[MACE-MPA-0 (machine-learned potential)] orthorhombic Mg8Ag2In (Imm2, No. 44), (010) slab, film 14.2 angstroms in thickness: surface energy per unit area = 0.67 J/m²
[GAM] monoclinic BaRuCoO5 (C2/c, No. 15), Va_O^0 (site 1 of 3), 32-atom supercell (remark: doubtful: the moment doesn't fit the electron count, so bands are partly filled on this k-mesh): total spin magnetic moment of the cell = 4.349 Bohr magnetons, maximum local spin moment = 2.568 Bohr magnetons